First-principles data

HSE06 run on In vacancy with added H near the amorphous Al2O3/amorphous In3GaZn2O8 interface, at a depth of 2.3 Å in amorphous In3GaZn2O8 from interface 1 (remark: one site in one model; shallow levels aren't counted; the passivant doesn't stay bonded at the defect; the defect moves or rebonds away from this site; includes a wider rearrangement of the stack; its depth differs with its charge) finished: stable charge state at the VBM of amorphous In3GaZn2O8 = 3 e, stable charge state at the CBM of amorphous In3GaZn2O8 = -2 e
TASK run on V_O defect in the interface region of a-HfO2 on a-In3GaZn2O8, at a depth of 6.4 Å in amorphous In3GaZn2O8 from interface 1, with 1 Ga, 2 In and 1 Zn nearest neighbors (remark: one site in one model; shallow levels aren't counted; a lower structure may be missing) finished: stable charge state at the VBM of amorphous In3GaZn2O8 = 2 e, stable charge state at the CBM of amorphous In3GaZn2O8 = 0.00 e